DFT results

bare Mo(110) versus hydroxylated monoclinic ZrO$_2$(-111), with 4.5 bridging OH per nm², initial uptake of MoO2Cl2 after the inhibitor bis(dimethylamino)dimethylsilane (100 Pa; a full layer wherever it stays), partial pressure of the precursor: 10 Pa; transition-state theory on r2SCAN+rVV10 (no better than guessing on published processes) (remark: this method missed its lab check on sticking probabilities; first steps on ideal surfaces, not a film's selectivity; the limits are for a further step that takes 1 s or no time; this approach missed its lab check on selectivity; uptake on Mo(110) is rough); lower limit of log10 of the uptake-rate ratio Mo(110)/ZrO$_2$ at 250 °C: 19.0; upper end of the range of log10(rate on Mo(110) / rate on ZrO$_2$) for uptake at 250 °C: 20.2